According to r2SCAN+rVV10, RbMo2Br4Cl3 (P2/c) has a crystallographic density Dx of 4.23 g/cm^3, a decomposition energy ΔEd (compound minus competing phases) of 21 meV atom⁻¹ and an E_coh per atom of 3.49 eV per atom.